{"compound": "ordered Cd₀.₆Hg₀.₄Se(11-20) slab", "space_group": "R3m", "system": "4.3-Å-thick slab", "method": "HSEsol", "CBM depth below vacuum [eV]": 3.8}
{"compound": "InSc₄C₂S", "space_group": "P-6m2", "method": "GGA-PBEsol", "K0 [GPa]": 104}
{"compound": "Co₂Mn₃", "system": "(001)-oriented slab, ~9 Å thick ({11-21} of the parent hexagonal lattice), outermost Co replaced by Ir", "method": "GGA-PBEsol", "remark": "doubtful", "magnetic moment per atom [μB/atom]": 0.8}
{"compound": "HfNb2B4", "space_group": "Immm", "system": "(010) surface, 8.3 Å film", "method": "HSEsol", "remark": "doubtful: it includes the strain energy of another functional's geometry", "surface energy γ [J m-2]": 4.5}
{"compound": "InK₃Br₄", "space_group": "I4/mmm", "method": "r²SCAN", "average electron effective mass [mₑ]": 0.42}
{"compound": "ceria (CeO₂)", "system": "(111)-oriented surface, 15.6-Å-thick slab", "method": "HSEsol", "CBM depth below vacuum [eV]": 3.8, "measured": "CeO2 (Fm-3m): electron affinity 4 eV (from conduction band minimum versus vacuum)"}
{"compound": "Ga₄Co₄RhIr₃Hf₄", "space_group": "P-43m", "method": "r²SCAN", "remark": "doubtful: it includes the strain energy of another functional's geometry", "mixing energy relative to HfRhCoGa and HfIrCoGa in the F-43m structure [meV atom⁻¹]": -1.158}
{"compound": "CdAtCl", "space_group": "C2", "method": "HSE", "V/N [Å³/atom]": 43}
{"compound": "InCuS₂(010) slab", "space_group": "Pnma", "system": "9.5-Å-thick slab", "method": "r2SCAN+D3(BJ)", "IP [eV]": 5.3, "measured": "InCuS2 (I-42d): ionisation energy 5.05 eV"}
{"compound": "AlCu₃Pt₄", "space_group": "C2/m", "method": "PET-OMat-S (machine-learned potential)", "ΔEf [eV atom⁻¹]": -0.4}
{"compound": "VTiO₄(100) slab", "space_group": "Pmma", "system": "3.8-Å-thick slab", "method": "HSE", "remark": "doubtful", "CBM depth below vacuum [eV]": 4.3}
{"compound": "TiO", "space_group": "P-62m", "system": "Lu substituting for Ti (3-fold site), 1 in 18", "method": "PBEsol+DMFT", "maximum PM-phase persistent d-shell moment [Bohr magnetons]": 0.050, "largest instantaneous d-electron local moment [Bohr magnetons]": 1.488}
{"compound": "Zn₂SrRb₂SeS₃", "space_group": "Cm", "method": "r²SCAN", "mean nearest-neighbor distance dNN(S) [Å]": 2.322, "mean nearest-neighbor distance dNN(Se) [Å]": 2.546}
{"compound": "InAlCuSc", "space_group": "Pmmm", "method": "MACE-MPA-0 (machine-learned potential)", "V/N [Å³/atom]": 18}
{"compound": "CuNaRbP", "space_group": "P2₁/m", "method": "r²SCAN", "lattice parameter a [Å]": 6.236, "length of lattice vector b [Å]": 5.265, "unit-cell edge length c [Å]": 6.434}
{"compound": "Al₅InAs₆", "space_group": "C2", "method": "HSEsol", "remark": "doubtful", "average electron effective mass [mₑ]": 0.31}